First-principles data

According to DFT (LDA), SnKBr3 (space group Cmcm, No. 63) has a calculated smallest direct gap of 2.058 eV.